Simulation summary

HSE06 predicts that In₆Al₂P₅As₃ (space group Cm, no. 8) has an enthalpy of formation of -0.41 eV per atom. PET-MAD-S 1.6 (machine-learned potential) gives RbIn₂TlSe₄ (space group P6̄m2, no. 187) an enthalpy of formation of -0.86 eV per atom. MACE-MPA-0 (machine-learned potential) gives Na4AuIBrCl (space group P2/m) a cell volume per atom of 28.5 Å3/atom. PET-MAD-S 1.6+D3(BJ) (machine-learned potential) predicts that FrK4Br5 (space group Immm) has a B0 of 14 GPa.